Al2MgGeN4 in I-42m, tetragonal, temperature: 500 / r²SCAN / lattice thermal conductivity κL in the c direction at 500 K from the phonon BTE with the r2SCAN functional: 47.50 W/m·K